Calculations on a single Co adatom on the Cu(111) surface alloy with 25 at.% W in the outermost layer with GGA-PBEsol (remark: not checked against measurements; the adatom is metastable, as it's lower once it enters or rearranges the surface; it may sink or react before it hops; functionals disagree on its spin; the added element's arrangement is assumed) yield an adatom migration barrier for hopping in the most favourable direction of 0.318 eV and a surface exchange barrier of 0.614 eV.
Calculations on the In(OH)₂(H₂O)-PH₂ cluster (model for InP) at the second transition state of aqueous In-P bond cleavage by acid hydrolysis with H₃O⁺ (2 further explicit waters, etchant at 1 mol/L, hydrolysis; at this point: In-P breaks) with B3LYP-D4/C-PCM yield a r(In–P_leaving) of 3.658 angstrom and an unsigned wavenumber of the imaginary mode of 53 cm⁻¹.
With r²SCAN, we obtain for an ordered alloy with Be on 1 of 8 Al sites in AlN (P63mc) (wurtzite structure, neutral Al7BeN8 cell of symmetry P3m1, in tension along [0001], other stresses relaxed) (remark: the cell distorts with no load, and only one orientation of that was followed) a d(Al–N) of the most stretched bond at tensile strain ε = 12.5% of 2.070 angstrom, a d(Al–N) of the most stretched bond at tensile strain ε = 15% of 2.142 angstrom, a d(Al–N) of the most stretched bond at tensile strain ε = 16.5% of 2.218 angstrom, a d(Al–N) of the most stretched bond at tensile strain ε = 17.5% of 2.260 angstrom, a d(Al–N) of the most stretched bond at tensile strain ε = 18.8% of 2.337 angstrom and a d(Al–N) of the most stretched bond at tensile strain ε = 20% of 2.464 angstrom.
With r²SCAN+rVV10, we obtain for a sodium adatom on aluminum (100) a nearest-neighbor Al distance at the lowest-energy site of 3.15 angstrom, a perpendicular height over the clean surface's highest atom, in the most favorable site of 2.39 angstrom and an unsigned Hirshfeld spin moment of the adatom in its ground-state adsorption site of 0.00 Bohr magnetons.
With r²SCAN, we obtain for a Ga atom (bonded to 4 O; 2.64 Å from the defect) at interstitial H (charge -1; as a hydroxyl; nearest metals Ga at 2.6 Å, Ga at 2.6 Å, In at 2.6 Å, Ga at 2.6 Å and In at 2.7 Å) in a-In–Ga–Zn–O with cation ratio In:Ga:Zn = 3:2:1 (remark: not checked against measurements; a learned potential made the glass; it may ionize in a larger cell; metals trap two of the electrons, and in HSE06 such forms are almost never as stable as charge +1; without the cell's charged background, about 0.2 eV higher per unit of positive charge; with the core hole its sign may differ) an initial-state Ga 1s core-level binding energy shift relative to the Ga average in the defect-free film of 0.23 eV and an initial-state Ga 1s core-level shift (CLS) from the same atom's binding energy in the pristine structure of -0.05 eV.
Calculations on a Ta-on-Hf substitution adjacent to a La-on-Zr substitution in ordered Hf₀.₅Zr₀.₅O₂ (Pc, no. 7) (atomically ordered alloy, global-minimum geometry for each charge state q) with r²SCAN (remark: not checked against measurements) yield a relaxation volume ΔV_rel of the -1 charge state, Fermi energy at the valence band edge of 12.2 Å3 and a relaxation volume in charge state -1 with the Fermi level at the conduction band minimum of 10.2 Å3.
With PBEsol on HSE06 geometries, we obtain for a F-on-O substitution adjacent to a Cl-on-O substitution in monoclinic zirconia (P2₁/c, no. 14) (charge -1, spin 1/2, on the O site with 3 Zr at a mean 2.09 Å and the O site with 3 Zr at a mean 2.09 Å, about C1 symmetry, nucleus: Zr with 5 O at 2.11 to 2.27 Å, 1 F at 2.35 Å and 1 Cl at 2.41 Å, 4.52 Å from the atom with the most spin) (remark: this charge is never the stable one) a net spin within the atom's Voronoi cell of 0.005 electrons.
With rev-vdW-DF2, we obtain for the band of the rock of SiH3 bonded to Si (mixed with the motion of the slab's own bonds; 2 modes per cell) at the reacting site after the step SiH3CH3(g) → SiH3* + CH3* (at two bonded surface atoms (bare Si and bare Si)) on Si(110) slab with H atoms on the remaining surface sites (simulation cell of 1.3 nm²) (remark: the product may have lower forms) an intensity-weighted mean harmonic frequency of 511 cm⁻¹.
With r²SCAN, we obtain for wurtzite-type GaN with indium substituted on 16.7% of the cation sites ((0001) film, +3% biaxial strain, Ga₄₀In₈N₄₈ SQS cell, homogeneous polarization switching via the h-BN-like structure) (remark: the same calculation in r2SCAN+rVV10 missed its lab check; real films switch at far lower fields) an intrinsic coercive field from max. dE/dP along the path, forward switching of 33.5 MV/cm and an intrinsic coercive field from the maximum slope of the switching path, backward of 33.4 MV/cm.
Calculations on CHC adsorbed on Ni-terminated δ-Ni2Si(100) (axes b < a < c) precovered with 15.3 Si per nm² (1.05 nm² cell) with rev-vdW-DF2 yield a d_min(C–Si), adsorbate C to surface Si of 1.87 angstrom, a C-C bond length of the adsorbed species of 1.36 angstrom and an internal C-H bond length of the adsorbate of 1.10 angstrom.
With r²SCAN+rVV10, we obtain for the reaction Zn* + N2H4(g) → Zn(N2H4)* at a top Zn atom (originally bonded to 5 F) on (110) surface of ZnF₂ (cell area 1.65 nm²) (remark: not checked against measurements) a ligand uptake energy (negative = exothermic) of -2.36 eV.
With HSEsol, we obtain for an interstitial H atom adjacent to an Al-on-Si substitution in hafnon (hafnium silicate) (global-minimum configuration found for each charge state) (remark: the supercell may bias an open shell's anisotropy; not checked against measurements) a lowest principal value of the force dipole tensor at defect charge q = +1, Fermi level at the top of the valence band (positive when it dilates the crystal) of 6.3 eV, an elastic dipole P_mid (intermediate eigenvalue, positive for outward expansion of the crystal), charge +1, E_F = VBM of 7.4 eV and a largest elastic dipole eigenvalue at charge +1, Fermi energy at the valence-band maximum (positive if the lattice expands) of 14.2 eV.
With r²SCAN + Landauer transport, we obtain for H at 3.5 atoms per nm² sandwiched between hcp Ru(0001) leads (bottom layer named first, in-plane close-packed directions parallel) (remark: this method missed its lab check on sharp joins of pure metals; an idealized interface) a RA of 0.0366 fΩ m², an average electron reflection coefficient of 5.81 % and a Landauer G/A of 1.588 ×10¹⁵ S/m².
Calculations on an I-on-Se substitution in cadmoselite (cadmium selenide) (chemical potentials referenced to the elemental phases) with r²SCAN+rVV10 with HSE06 band edges (remark: not converged with the cell's size; not checked against measurements) yield a defect formation energy at mid-gap of 0.07 eV and a ground-state defect charge for E_F − E_V = E_g/2 of 1 e.
Calculations on the Ga vacancy adjacent to an Al-on-Ga substitution in gallium nitride (charge -3, C1 symmetry, local vibrational mode: the highest of 5 found about its light atoms, mainly a stretch of N-Al) with PBEsol at r²SCAN's lattice yield a harmonic frequency of 836 cm⁻¹.
With r²SCAN+rVV10, we obtain for SiH₂I₂ on an otherwise clean Ta(110) surface (coverage 0.81 per nm², reacted: split into SiH (on Ta), H (on Ta) and 2 × I (on Ta), 1 Si-H and 2 I-Si bonds opened) a summed Bader charge over the original adsorbate atoms of -2.41 e and a Φ(with adsorbate) − Φ(without adsorbate) of -0.55 eV.
Calculations on an In atom (with a share of the trapped electrons; neighbours O at 2.19, 2.25, 2.25, 2.31 and 2.32 Å; nearest metal In at 2.85 Å; 3.73 Å from the defect) at an O vacancy holding one H (charge -1; as H on metal; the missing O was bonded to 1 In and 2 Ga; nearest metals Ga at 1.9 Å, Ga at 2.0 Å, In at 2.3 Å, In at 3.0 Å and Zn at 3.5 Å) in amorphous In-Ga-Zn oxide (In:Ga:Zn = 2:1:1) with r²SCAN (remark: a learned potential made the glass; it may ionize in a larger cell; metals trap two of the electrons, and in HSE06 such forms are almost never as stable as charge +1) yield a change in s-orbital occupation in the atomic sphere relative to the same atom in the defect-free structure of 0.08.
Calculations on a Nb-on-Al substitution in ordered AlSb₀.₁₂₅As₀.₈₇₅ (F-43m, no. 216) (ordered alloy, 16e site, 4 As neighbours at a mean 2.48 Å) with r²SCAN with HSE06 band edges (remark: a charge may not be stable) yield a maximum stable charge state of 2 e.
With optB86b-vdW on r²SCAN geometries, we obtain for Mnᵢ diffusion in Ti₂CN (I4₁/amd, no. 141) (chemically ordered alloy) (remark: not checked against measurements) a migration energy along [100] of 0.25 eV, an E_m (3D) of 0.94 eV and a solution energy at the highest saddle point, relative to bulk Mn of 6.49 eV.
Calculations on a freestanding NW (wire axis ∥ [110], D = 0.84 nm) of ditantalum silicide (I4/mcm, no. 140) (wire stoichiometry Ta₂₀Si₁₀, 30 atoms in the 1D unit cell) with RPBE on rescaled r²SCAN geometries (remark: partly reconstructed from the ideal cut) yield an electronic density of states at the Fermi energy, N(E_F) of 0.565 states/(eV atom).
Calculations on nitrogen trapped by the aluminum vacancy in niobium trialuminide (I4/mmm, no. 139) (minimum-energy V_Al site, N neighbors: 3 Al + 2 Nb, incl. E_f(V_Al), μ_N from NH₃ consumed and H₂ formed, μ_Al from elemental Al) with r²SCAN+rVV10 on rescaled r²SCAN geometries (remark: not checked against measurements) yield an energy of solution ΔE_sol (ZPE not included) of 2.72 eV and an impurity solution energy after r2SCAN zero-point correction of 2.30 eV.
With transition-state theory on rev-vdW-DF2//r²SCAN+rVV10, we obtain for the reaction O-WF5* + H2O → O-WF4(OH)* + HF (co-reactant's ligand exchange; following O-H* + WF6 → O-WF5* + HF; the grafted W is bonded to one O of the surface) on hydroxylated α-Al₂O₃(0001) surface bearing 15.3 bridging OH per nm² (simulation cell of area 1.37 nm²) (remark: r2SCAN+rVV10 missed its lab check on barriers) a log10 of the gas-surface reaction rate per available site (s⁻¹) at a reactant partial pressure of 1 Torr and 100 °C of -2.5, a log10 of the gas-surface reaction rate per available site (s⁻¹) at a reactant partial pressure of 1 Torr and 200 °C of -1.8, a log10 of the gas-surface reaction rate per available site (s⁻¹) at a reactant partial pressure of 1 Torr and 300 °C of -1.4, a log10 of the gas-surface reaction rate per available site (s⁻¹) at a reactant partial pressure of 1 Torr and 400 °C of -1.0, a base-10 logarithm of the forward reaction rate constant (s⁻¹) from the adsorbed complex at 100 °C of -0.5 and a base-10 logarithm of the forward reaction rate constant (s⁻¹) from the adsorbed complex at 200 °C of 1.9.
Calculations on rhodium silicide (P2₁3, no. 198) (B20 structure, uniaxial tension along [110]) with r²SCAN yield a separation of the neighboring rhodium atoms pulled apart most under tensile loading to 10.8% strain of 3.202 angstrom, a separation of the neighboring rhodium atoms pulled apart most under tensile loading to 11.1% strain of 3.226 angstrom, a separation of the neighboring rhodium atoms pulled apart most under tensile loading to 11.5% strain of 3.160 angstrom, a separation of the neighboring rhodium atoms pulled apart most under tensile loading to 12.5% strain of 3.278 angstrom, a separation of the neighboring rhodium atoms pulled apart most under tensile loading to 12.8% strain of 3.339 angstrom and a separation of the neighboring rhodium atoms pulled apart most under tensile loading to 13.1% strain of 3.368 angstrom.
With r²SCAN, we obtain for near-interfacial C_i defect in an a-Al₂O₃/a-InGaZn₄O₇ stack (1.8 Å into the amorphous InGaZn4O7 from interface 1, bonded to 3 O at charge +4, bonded to 1 O + 2 Zn at charge 0, Fermi level at the VBM of amorphous InGaZn4O7, against graphite) (remark: one site in one model; not checked against measurements) a formation energy of the +1 charge state of 2.73 eV.
With HSE06-D3(BJ)//r²SCAN+rVV10, we obtain for the ligand transfer F* + BCl3 → Cl* + BFCl2, which hands Cl to a top Al atom (originally bonded to 5 F) on AlF₃ in amorphous form (cell area 1.39 nm²) (remark: r2SCAN+rVV10 missed its lab check on barriers; one site of one small amorphous model; the barrier may be largely the molecule's release from another site) a ΔE‡ relative to the adsorbed state of 0.57 eV, a transition-state energy relative to the separated reactants of -0.11 eV, a reverse reaction barrier with the products still adsorbed of 0.81 eV and an overall activation energy with desorption included, taken as the largest climb from any state to a later one of 0.61 eV.
With r²SCAN+rVV10, we obtain for Ti_4/c-TaN(100) (clean surface, distorted cubic substrate) (most stable structure located, not reacted with the substrate) (remark: this method missed its lab check; the intact adatom is only metastable; rests on an intact structure that is metastable against reacting with the surface; the slab's magnetism may be an artefact; a soft, vacancy-free slab, unlike the real crystal) an energy released per atom when isolated adatoms aggregate into the cluster (positive if exothermic) of 0.87 eV and a detachment energy of one atom to an isolated adatom of 1.80 eV.
With harmonic transition-state theory on optB88-vdW//rev-vdW-DF2, we obtain for the reaction Ni(CH2CHCH2)(Cp)* → Ni(cyclo[CCHCHCHCH])(CH2CHCH2)* + H* on Si-terminated NiSi2(111) precovered with 15.6 Ni per nm² (A = 1.15 nm²) (remark: the same calculation in rev-vdW-DF2 missed its lab check on clean surfaces' barriers; may be too fast, as any rise to the separated fragments isn't counted) a log10 k_fwd (s⁻¹) at 200 °C of 3.6, a log10 k_fwd (s⁻¹) at 300 °C of 5.3, a log10 k_fwd (s⁻¹) at 400 °C of 6.6 and a log10 of the reactive sticking coefficient at 300 °C of 0.0.
With r²SCAN+rVV10 on r²SCAN geometries, we obtain for (100) cleavage of CuAu (P4/mmm, no. 123) (CuAu-I type, split between planes spaced 2.01 Å apart, Cu and Au in the top layer of each half) (remark: not checked against measurements) a relaxed work of separation W_sep in the 1×1 surface cell (both surfaces combined) of 3.17 J m-2, an unrelaxed cleavage energy (total for both faces) of 3.22 J m-2 and a rigid-block cohesive strength estimated at the separation of maximum traction in r2SCAN of 20.3 GPa.
Calculations on B on N's site next to C on N's site in h-BN (P63/mmc) (at the measured lattice, charge +3, atom: B with 1 C at 1.54 Å, 2 N at 1.54 to 1.57 Å and 1 B at 1.93 Å, part of the defect) with r²SCAN ΔSCF (remark: such values missed their lab check, which had only other elements) yield a B 1s core-electron binding energy shift (ΔCEBE) relative to the pristine lattice of 4.07 eV, a B 1s initial-state CLS vs. defect-free bulk of 4.98 eV and a final-state relaxation contribution to the B 1s BE shift from the perfect-lattice value of -0.91 eV.
Calculations on He trapped at a vacancy of Si in Ti5Si3 (P63/mcm) (He next to 2 Ti, including the vacancy's formation, He taken from He gas, removed Si referred to the pure element) with RPBE on rescaled r²SCAN geometries (remark: not checked against measurements) yield an energy of solution ΔE_sol (ZPE not included) of 5.23 eV and an impurity solution energy after r2SCAN zero-point correction of 5.31 eV.
With LAK on r²SCAN geometries, we obtain for an In atom (neighbours O at 2.05, 2.11, 2.19, 2.23 and 2.34 Å; H at 2.13 Å; nearest metal Zn at 3.01 Å; 2.13 Å from the defect) at an O vacancy holding one H (charge 0; as H on metal; the missing O was bonded to 2 In and 1 Zn; nearest metals In at 2.1 Å, Zn at 2.2 Å, In at 2.4 Å, Ga at 3.1 Å and Ga at 3.8 Å) in InGaZnO₄ in a low-density amorphous state at 4.75 g/cm³ (remark: a learned potential made the glass; it may ionize in a larger cell; this form is never the stable one in HSE06) a s-projected atomic spin population (PAW sphere) of 0.005 electrons, a p component of the local spin magnetization in the PAW sphere of 0.006 electrons and a local d spin magnetization in the PAW sphere of 0.002 electrons.
With r²SCAN, we obtain for interstitial N at the C core of the basal 90° Shockley partial in SiC (P63mc) (4H polytype, Burgers vector 1/3⟨1-100⟩, line along ⟨11-20⟩, glide plane (0001), core structure: glide set, with the single-period reconstruction, one defect per 12.3 Å of line) (remark: this method missed its lab check in Si; the core shifts or is rebuilt, so it depends on the defects' spacing) an E_b to the dislocation (E_b > 0 attractive), E_F at midgap, q_core = +1, q_bulk = 0 of 5.99 eV, a dislocation binding energy of the defect with charge +1, positive if attractive of 6.72 eV, a dislocation binding energy of the defect with charge 0, positive if attractive of 5.77 eV and a dislocation binding energy of the defect with charge -1, positive if attractive of 5.26 eV.